## W₃Ge₂ (#139)
PBEsol results
shear modulus: 140 GPa
Young's modulus: 350 GPa

## In₃Mg₂Ag₃S₈ (#166), (112̄0) surface
r²SCAN results
surface energy: 0.59 J/m2

## Cr₄C₃N (#187)
r²SCAN results
remark: the magnetic order is undecided
largest atomic moment: 0.07 μB
magnetisation: 0.00 T
size of the spin polarisation at Fermi level: 0.00 %
lead of parallel spins over the best other order: -0.8 meV per magnetic atom

## BiSr₃N (#194)
r²SCAN+rVV10 results
formation energy: -1.09 eV/atom

## Mo₃Hf₂Si (#194), (112̄0) surface
r²SCAN results
work function: 3.72 eV

## WCsO₃ (#221)
r²SCAN results
remark: the magnetic order is undecided
largest atomic moment: 0.05 μB
magnetisation: 0.02 T
size of the spin polarisation at Fermi level: 3 %
lead of parallel spins over the best other order: 1 meV per magnetic atom

## WO₃ (#193)
r²SCAN, of the electrons alone, at long wavelengths results
refractive index: 2.244
birefringence: 0.288
expt.: WO3 (P21/c): refractive index = 2.5 (single crystal, 298 K, mean of principal indices, modified Chaulnes method), size of the birefringence = 0.42 (single crystal, 298 K, maximum birefringence, modified Chaulnes method)

## SnZnHg₂Cs₂Sb₄ (#21)
HSE06 results
theoretical band gap: 0.61 eV

## La2YMg2 (R-3m)
r²SCAN results
shear modulus: 20 GPa
Young's modulus: 51 GPa

## SnIn₄ZnN₆ (#4)
r²SCAN+rVV10 results
shear modulus: 59 GPa
Young's modulus: 156 GPa

## UBi₆O₁₂ (#148)
r²SCAN results
volume: 16.4 Å³/atom

## L12 AgAu3 (Pm-3m), (110) surface
r²SCAN results
work function: 4.83 eV

## ZrSc₆N₇ (#148), anion: N
r²SCAN results
energy of hydrolysis to NH3: -1.49 eV per H₂O

## La₄RaSi₃O₁₃ (#173)
r²SCAN results
bulk modulus: 119 GPa

## CuNi₃Fe₂ (#65)
r²SCAN results
net magnetic moment: 1.34 μB/atom

## Ta₄TlLi₄Cs₇O₁₆ (#6)
r²SCANh results
volume: 20.2 Å³/atom

## PtRb₂C₂ (#91)
r²SCAN results
shear modulus: 18 GPa
Young's modulus: 47 GPa

## Rb₈Ge₄Sb₄O₃S₁₃I₄ (#1)
r²SCAN+rVV10 results
net magnetic moment: 0.00 μB/atom

## LiAlTi2O6 (R3)
r²SCAN results
density: 3.93 g/cm³
energy above competing phases: 25 meV/atom
cohesive energy: 6.32 eV/atom

## TiPt₂O₆ (#136), temperature: 300
r²SCAN results
lattice thermal conductivity along c at 300 K by the Boltzmann equation in r2SCAN: 33.89 W/(m K)

## Y₃NaSe₄ (#166)
Meep, on r²SCAN results
wire-grid extinction ratio at 248 nm: 34.9 dB
wire-grid transmittance at 248 nm: 44 %

## Ga₂LiAsSe₂ (#119)
DD-RSH-CAM with spin-orbit coupling results
theoretical excess of the least direct gap over the band gap by DD-RSH-CAM: 0.00 eV

## Ga₂Os (#70)
HSEsol results
net magnetic moment: 0.00 μB/atom

## CuRbF₃ (#140)
r²SCAN results
largest atomic moment: 0.72 μB
magnetisation: 0.00 T
lead of parallel spins over the best other order: -59 meV per magnetic atom